DFT results

MACE-MPA-0 (machine-learned potential) run on NbMoW₂ (Imm2) finished: transverse sound velocity v_t of the polycrystalline aggregate = 2.909 km s⁻¹, Θ_D (elastic) = 382.4 K
r2SCAN run on Hf4ZrCu (P4/mmm), Sc substituting for Zr, 1 in 4 finished: density of states N(E) averaged over approximately E_F ± 0.4 eV = 0.982 states/eV per atom
HSE06 run on Ti₄In₉Hg (Pm), near pair (remark: doubtful: it includes the strain energy of another functional's geometry) finished: E(pair) − E(isolated defects) = -0.018 eV
PBEsol run on HfSb₃ (Cmcm) finished: density of states N(E) averaged over approximately E_F ± 0.4 eV = 0.395 states/eV per atom, isotropic shear modulus μ (Hill approximation) = 49.02 GPa, VRH-averaged elastic modulus E = 123.4 GPa, highest Gamma-point phonon wavenumber of the calculated cell = 187.5 cm^-1, VRH Poisson's ratio = 0.259, v_L (polycrystal) = 3.991 km s⁻¹
LDA run on YAsTe (Pnma), (001)-oriented surface, d_slab = 8.0 Å finished: electron work function = 5.04 eV
EAM (force field) run on Co₂Al₃ (R3̄m) (remark: doubtful: it relaxed to a cell whose proportions differ from the given one's by over 8%) finished: isotropic shear modulus μ (Hill approximation) = 43.46 GPa, VRH-averaged elastic modulus E = 112.6 GPa, second-order elastic constant C11 = 155.1 GPa, second-order elastic constant C12 = 63.33 GPa, second-order elastic constant C13 = 55.21 GPa, second-order elastic constant C33 = 170.8 GPa
r2SCAN run on zinc aluminate spinel (Fd3̄m) finished: ΔH_f = -2.95 eV atom⁻¹ [measured: formation enthalpy = -3.058 eV/atom (gahnite, 298 K)]
vdW-DF3-opt1 run on LiNbOsSn (F-43m) finished: directionally averaged hole effective mass (harmonic mean) = 0.492 m0
r2SCAN run on Sc₄ZrCu₅ (P4/mmm) finished: volume per atom = 17.0 Å³/atom
HSE06 run on LiTl (Pm3̄m), (110)-oriented surface, d_slab = 21.7 Å finished: electron work function = 3.52 eV
r2SCAN run on Ta₅W₂VC₈ (Cm) finished: density of states N(E) averaged over approximately E_F ± 0.4 eV = 0.335 states/eV per atom
HISS run on Y₂RhAl₄Ge₂ (I4/mmm), (001)-oriented surface, d_slab = 9.8 Å (remark: doubtful: it includes the strain energy of another functional's geometry) finished: surface formation energy = 1.05 J m-2